First-principles data

When Sc₃FeC₄ [Immm] is calculated with DFT-r2SCAN, the size of the spin polarisation at Fermi level is 0.0 %.
We ran DFT-r2SCAN on Cr₃BC [Cmcm] and found that its size of the spin polarisation at Fermi level is 0.0 %.
When Gd3PtAl5 [P-62m] is calculated with DFT-r2SCAN, the size of the spin polarisation at Fermi level is 7 %.
When Gd₂Pd₂Cd [P4/mbm] is calculated with DFT-r2SCAN, the size of the spin polarisation at Fermi level is 0.0 %.
When U₂AsSe [C2/c] is calculated with r2SCAN+rVV10, the size of the spin polarisation at Fermi level is 24 %.
When UVB₄ [Cmmm] is calculated with DFT-r2SCAN, the size of the spin polarisation at Fermi level is 0.0 %.